Calculated properties

1. hydroxylated monoclinic ZrO2(-111), with 2.3 terminal OH, 2.3 bridging OH and 2.3 H2O per nm², C atom (in C9H24HfN3; bonded to 2 H, N and C; one of 3 alike) of the adsorbed product of the step O-H* + Hf(NEtMe)4 → O-Hf(NEtMe)3* + HNEtMe, coverage 0.75 per nm²: r²SCAN on r²SCAN+rVV10 geometries (remark: the product may have lower forms) ground-state partial charge on C from Bader analysis 0.39 e, QTAIM charge of C in the presence of the core hole, including the hole's charge -0.73 e, extra electrons in the adsorbate's Bader volumes with the core hole relative to the ground state (overestimate of charge transfer) 0.15, peak-to-peak variation of the initial-state carbon 1s shift among like atoms 0.20 eV